DFT results

[HSE06] triclinic BiScS2 (P1): computed widest gap near the Fermi level = 0.854 eV, computed gap between filled and empty levels = 0.854 eV
[GGA-PBEsol] triclinic CsCl2 (P-1): computed widest gap near the Fermi level = 2.529 eV, computed gap between filled and empty levels = 2.529 eV